PBEsol gives bromine replacing tellurium in Ca₃NTe in R3̄m (substituted fraction x = 1/7) a substitution energy of 1.00 eV.

PBEsol predicts that calcium replacing molybdenum in barium molybdate(VI) in C2/c (substituted fraction x = 1/4) has a substitution energy of 8.65 eV.

rVV10 gives Pb substituting for In in InGa5S6 in P3m1 (1 in 4) a substitution energy of 1.59 eV.

vdW-DF3-opt2 gives sulfur replacing carbon (next to 4 Nb and 2 V) in Nb₄VC₅ in C2/m (substituted fraction x = 1/15) (remark: doubtful: it includes the strain energy of another functional's geometry) a substitution energy of -0.19 eV.

vdW-DF-cx predicts that rubidium replacing potassium (8-fold site) in K₂As₃ in Fmmm (substituted fraction x = 1/12) (remark: doubtful: it includes the strain energy of another functional's geometry) has a substitution energy of -0.04 eV.

PBEsol gives tin replacing bismuth in Sr₃Bi₂Se₆ in R3̄m (substituted fraction x = 1/6) (remark: doubtful: it includes the strain energy of another functional's geometry) a substitution energy of 0.47 eV.

PBEsol gives magnesium replacing manganese in PtMn in P4/mmm (substituted fraction x = 1/16) a substitution energy of -0.54 eV.

mBEEF predicts that selenium replacing tellurium (site 4 of 4) in ordered CdS₀.₂Te₀.₈ in Cm (substituted fraction x = 1/12) (remark: doubtful: it includes the strain energy of another functional's geometry) has a substitution energy of -0.24 eV.

LDA predicts that magnesium replacing tin in PtCuZn₃Sn₂ in P6₃/mmc (substituted fraction x = 1/12) (remark: doubtful: it includes the strain energy of another functional's geometry) has a substitution energy of -0.63 eV.

PBEsol predicts that potassium replacing cesium in tetragonal caesium superoxide (substituted fraction x = 1/8) has a substitution energy of 0.17 eV.

SevenNet-0 (machine-learned potential) predicts that chlorine replacing sulfur (4-fold site) in CaBiS₂Br in C2/m (substituted fraction x = 1/12) has a substitution energy of -0.95 eV.

r²SCAN predicts that beryllium replacing gallium (site 2 of 3) in InGa₅PAs₅ in P2 (substituted fraction x = 1/10) has a substitution energy of 0.81 eV.